Calculated properties

crystal	symmetry	case	theory	remark	result
alpha-alumina	R-3c	(Mg(Al) + N(O)) complex, charge +1, spin 1/2, about C1 symmetry, nucleus: Mg with 5 O at 1.85 to 2.22 Å and 1 N at 2.15 Å, part of the defect, 2.15 Å from the atom with the most spin	r2SCAN on HSE06 geometries	-	²⁵Mg quadrupolar coupling constant C_Q -10.5 MHz; ∫(ρ↑ − ρ↓) dV over the atom's Voronoi cell 0.010 electrons
carbon	Fd-3m	(Mg(C) + Sn(C)) complex, charge +1, spin 1/2, about Cs symmetry, nucleus: Mg with 9 C at 1.83 to 2.07 Å and 1 Sn at 2.26 Å, part of the defect, 3.71 Å from the atom with the most spin	PBEsol on HSE06 geometries	-	²⁵Mg quadrupolar coupling constant C_Q -8.19 MHz; ∫(ρ↑ − ρ↓) dV over the atom's Voronoi cell 0.017 electrons
rutile TiO2	P42/mnm	Mg on Ti's site next to interstitial H, charge 0, spin 1/2, about C1 symmetry, nucleus: Mg with 6 O at 2.02 to 2.09 Å, part of the defect, 2.09 Å from the atom with the most spin	HSE06 hybrid DFT	this charge is never the stable one	²⁵Mg quadrupolar coupling constant C_Q 2.64 MHz; η 0.59; ∫(ρ↑ − ρ↓) dV over the atom's Voronoi cell -0.003 electrons; s contribution to the site's PAW-sphere spin magnetisation -0.001 electrons; p-orbital spin population in the atom's PAW sphere -0.001 electrons
monoclinic hafnium oxide	P21/c	(Mg(Hf) + Cu(i)) complex, charge 0, spin 1/2, about C1 symmetry, nucleus: Mg with 6 O at 2.01 to 2.33 Å and 1 Cu at 2.46 Å, part of the defect, 2.46 Å from the atom with the most spin	DD-PBE0 on HSE06 geometries	-	²⁵Mg quadrupolar coupling constant C_Q 4.86 MHz; ∫(ρ↑ − ρ↓) dV over the atom's Voronoi cell -0.003 electrons
periclase (magnesium oxide)	-	(N(O) + Na(Mg)) complex, charge 0, spin 1, about C2v symmetry, nucleus: Mg with 5 O at 2.02 to 2.12 Å and 1 N at 2.22 Å, 2.22 Å from the atom with the most spin, mean of 4 alike	r2SCAN on HSE06 geometries	-	²⁵Mg quadrupolar coupling constant C_Q 1.20 MHz; ∫(ρ↑ − ρ↓) dV over the atom's Voronoi cell 0.004 electrons
zinc-blende gallium phosphide	-	(Cd(Ga) + Mg(Ga)) complex, charge -1, spin 1/2, about Cs symmetry, nucleus: Mg with 4 P at 2.45 to 2.49 Å, part of the defect, 2.49 Å from the atom with the most spin	HSE06 hybrid DFT	-	²⁵Mg quadrupolar coupling constant C_Q 5.67 MHz; η 0.18; ∫(ρ↑ − ρ↓) dV over the atom's Voronoi cell 0.029 electrons; s contribution to the site's PAW-sphere spin magnetisation -0.001 electrons; p-orbital spin population in the atom's PAW sphere 0.004 electrons; N_d↑ − N_d↓ in the atom's PAW sphere 0.002 electrons
diamond cubic silicon	-	point defect Mg(i), charge +1, spin 1/2, about Td symmetry, nucleus: Mg with 10 Si at 2.50 to 2.78 Å, part of the defect and with the most spin	HSE06 hybrid DFT	probably depends on the cell's size; sensitive to the k-mesh	²⁵Mg quadrupolar coupling constant C_Q 0.00 MHz; ∫(ρ↑ − ρ↓) dV over the atom's Voronoi cell 0.100 electrons; s contribution to the site's PAW-sphere spin magnetisation 0.040 electrons; p-orbital spin population in the atom's PAW sphere 0.002 electrons
cubic indium phosphide	F-43m	(Mg(In) + P(In)) complex, charge 0, spin 1/2, about C1 symmetry, nucleus: Mg with 4 P at 2.50 to 2.64 Å, part of the defect, 4.78 Å from the atom with the most spin	r2SCAN on HSE06 geometries	-	²⁵Mg quadrupolar coupling constant C_Q 4.88 MHz; ∫(ρ↑ − ρ↓) dV over the atom's Voronoi cell 0.001 electrons
beta-gallium oxide	-	(Mg(Ga) + Mg(Ga)) complex, charge +1, spin 3/2, on the Ga site with 6 O at a mean 2.00 Å and the Ga site with 6 O at a mean 2.00 Å, about C1 symmetry, nucleus: Mg with 6 O at 2.01 to 2.15 Å, part of the defect, 3.58 Å from the atom with the most spin	r2SCAN on HSE06 geometries	-	²⁵Mg quadrupolar coupling constant C_Q -4.24 MHz; ∫(ρ↑ − ρ↓) dV over the atom's Voronoi cell -0.004 electrons
4H-silicon carbide	-	(C(Si) + Mg(Si)) complex, 4H polytype, charge +1, spin 3/2, on the hexagonal site of Si and the quasi-cubic site of Si, about Cs symmetry, nucleus: Mg with 4 C at 2.13 to 2.24 Å, part of the defect, 3.02 Å from the atom with the most spin	PBEsol on HSE06 geometries	the sign means little, as η is near 1	²⁵Mg quadrupolar coupling constant C_Q 5.47 MHz
wurtzite gallium nitride	-	(F(N) + Mg(Ga)) complex, charge 0, spin 1/2, about C1 symmetry, nucleus: Mg with 1 F at 1.99 Å and 3 N at 2.01 to 2.02 Å, part of the defect, 3.32 Å from the atom with the most spin	PBEsol on HSE06 geometries	this charge is never the stable one	²⁵Mg quadrupolar coupling constant C_Q 15.0 MHz; ∫(ρ↑ − ρ↓) dV over the atom's Voronoi cell 0.028 electrons
β-silicon nitride	-	(Mg(Si) + Ti(Si)) complex, charge -1, spin 1/2, about C1 symmetry, nucleus: Mg with 4 N at 1.93 to 2.02 Å, part of the defect, 2.02 Å from the atom with the most spin	HSE06 hybrid DFT	-	²⁵Mg quadrupolar coupling constant C_Q 8.38 MHz; η 0.75; ∫(ρ↑ − ρ↓) dV over the atom's Voronoi cell -0.001 electrons; s contribution to the site's PAW-sphere spin magnetisation -0.001 electrons; p-orbital spin population in the atom's PAW sphere -0.002 electrons
cubic indium oxide	-	(Ga(In) + Mg(In)) complex, charge 0, spin 1/2, on the In site with 6 O at a mean 2.18 Å and the In site with 6 O at a mean 2.19 Å, about C1 symmetry, nucleus: Mg with 6 O at 2.09 to 2.19 Å, part of the defect, 2.15 Å from the atom with the most spin	PBEsol on HSE06 geometries	a lower, rearranged state exists	²⁵Mg quadrupolar coupling constant C_Q -3.98 MHz; ∫(ρ↑ − ρ↓) dV over the atom's Voronoi cell -0.005 electrons
alpha-quartz silica	P3221	(Mg(Si) + Sn(Si)) complex, charge -1, spin 1/2, about C1 symmetry, nucleus: Mg with 4 O at 1.82 to 2.01 Å, part of the defect, 2.01 Å from the atom with the most spin	r2SCAN on HSE06 geometries	HSE06, which gave the structure, may spread the hole too far	²⁵Mg quadrupolar coupling constant C_Q 22.0 MHz; ∫(ρ↑ − ρ↓) dV over the atom's Voronoi cell -0.008 electrons